Computed values

Task: estimate the MACE-MPA-0 (machine-learned potential) result for orthorhombic Ti₅Co₆Cu (Immm) ([001] axis strained uniaxially by +1.5%).
Answer: volume 13 Å³ per atom

Q: What does r²SCAN+D3(BJ) give for rhombohedral La₂SnCl₂ (R-3m)?
A: The volume is 33 Å³ per atom.

Q: What does DFT (r2SCAN) give for orthorhombic Cu₂Cd₂SSe₃ (Cmmm)?
A: The volume is 20 Å³ per atom.

Q: What does OFR2 give for tetragonal HfNbF₆ (I4/mmm)?
A: The volume is 17 Å³ per atom.

Q: What does DFT (PBEsol) give for cubic Pt₇Ni (Fm-3m) (spin-unpolarized)?
A: The volume is 15 Å³ per atom.

Q: What does rev-vdW-DF2 give for orthorhombic HfS₃ (Cmcm) (biaxially strained by +1% in the (010) plane)?
A: The volume is 21 Å³ per atom.

Q: What does DFT (PBEsol) give for monoclinic SrHg₂InBi (C2/m)?
A: The volume is 28 Å³ per atom.

Task: estimate the EAM (force field) result for Fe3CoPt2 (P2/m) (-1.2% biaxial strain in the (010) plane).
Answer: volume 12 Å³ per atom

Q: What does r²SCAN+D3(BJ) give for Ga3Se2S (P3m1) (+1.5% biaxial strain in the (0001) plane)?
A: The volume is 24 Å³ per atom.

Task: estimate the DFT (r2SCAN) result for monoclinic Ta₂W₅ (C2/m).
Answer: volume 16 Å³ per atom

Q: What does PET-OMat-S+D3(BJ) (machine-learned potential) give for orthorhombic Ag₃PSe₄ (Pmn2₁) (biaxially strained by +3% in the (001) plane)?
A: The volume is 24 Å³ per atom.

Task: estimate the SevenNet-l3i5 (machine-learned potential) result for Y4CGa2 (I4/mmm) (remark: doubtful: it relaxed to a cell whose proportions differ from the given one's by over 8%).
Answer: volume 24 Å³ per atom